DFT results

PBEsol run on VTe2, free-standing 2D crystal (remark: doubtful) finished: density of states within about 0.2 eV of the Fermi level = 0.674 states/eV per atom, largest spin moment on one atom = 0.625 μB